tetragonal ordered Mo0.5W0.5S3 (space group P4cc)
functional: rev-vdW-DF2
formation energy: -0.46 eV/atom

orthorhombic Sr2Ta2O7 (strontium pyrotantalate) (space group Cmcm), at p = 5 GPa
functional: DFT (PBEsol)
lowest optical phonon at the zone centre (negative if imaginary): -61.59 cm⁻¹
mean electronic relative permittivity: 4.553
long-wavelength refractive index (mean over directions): 2.134

rhombohedral BaRh2Sn (space group R-3m)
functional: r2SCAN meta-GGA
lattice constant a: 4.575 Å
lattice constant c: 16.77 Å
density: 7.567 g/cm³
mean distance to the nearest neighbour: 2.788 Å
shortest distance from Ba to its first shell of neighbours: 3.155 Å
longest distance from Ba to its first shell of neighbours: 3.155 Å

hexagonal AlC2Nb4Ru (space group P-6m2)
functional: PET-OMat-S (machine-learned potential)
volume: 14.5 Å³/atom